- double perovskite La<sub>2</sub>MgZrO<sub>6</sub>(010) surface: DFT (r2SCAN) r2SCAN energy change on adsorption of H<sub>2</sub> without dissociation -0.15 eV
- Bi<sub>3</sub>GeVMoO<sub>12</sub> (space group P1), temperature: 800, phases: crystal: DFT (r2SCAN) DFT-MD volume of the crystalline solid at 800 K 13.86 Å^3/atom
- BeSiAs<sub>2</sub> (space group P2<sub>1</sub>): hybrid DFT (HSE06) net magnetization 0.00 Bohr magnetons per atom
- Sm<sub>3</sub>Ni<sub>4</sub>Si<sub>4</sub>I (space group I-4m2): DFT (r2SCAN) density 6.60 g/cm³, energy above the lowest-energy combination of other phases 31 meV per atom, N(E<sub>F</sub>) 0.62 per eV per atom
- Sr<sub>4</sub>PaN<sub>4</sub> (space group C2/m): r2SCAN+rVV10 maximum atomic magnetic moment μ<sub>max</sub> 0.04 Bohr magnetons, J<sub>s</sub> 0.00 T, modulus of the electron spin polarization P(E<sub>F</sub>) 0.00 %
- MgRuSb(331) surface (space group F-43m): DFT (r2SCAN) γ<sub>surf</sub> 1.07 J m-2
- GdAg<sub>24</sub>AlRh<sub>6</sub>F<sub>48</sub> (space group P1): DFT (r2SCAN) G 10 GPa, Young modulus 29 GPa
- Ti7Sn3O20 (space group Cmmm): the study of doping limits (r2SCAN, against HSE06's band edges) n-type doping limit below the CBM 0.01 eV, p-type Fermi level limit above E<sub>v</sub> 1.38 eV
- NaAgAl<sub>2</sub>O<sub>4</sub> (space group Pc), point defect Be<sub>Al</sub>: derived from HSE06, and from the study of a defect (r2SCAN, against HSE06's band edges, with one trapped carrier's self-interaction removed) distance from the dopant's acceptor transition level to the nearer of the VBM and CBM 1.57 eV
- Ta<sub>3</sub>Si<sub>2</sub> (space group I-42m): DFT (r2SCAN) volume 16.2 Å^3/atom
- delafossite AgScO2 (space group R-3m), Cd on Ag's site: the study of a defect (r2SCAN, against HSE06's band edges) defect formation energy E<sub>f</sub> (E<sub>F</sub> at midgap, most favorable chemical potentials) 1.51 eV
- Li<sub>5</sub>Mo<sub>7</sub>N<sub>12</sub> (space group Pm): DFT (r2SCAN) volume 9.3 Å^3/atom